isolated Hf adatom on Ir(100)
functional: r²SCAN+rVV10
d(ad–Ir), shortest, most stable site: 2.59 Å
Δz from the clean surface's topmost atom, at the most stable binding site: 1.78 Å
Bader charge at the preferred adsorption site: 1.56 e
absolute value of the Hirshfeld-projected spin moment on the adatom, most stable site: 0.00 μB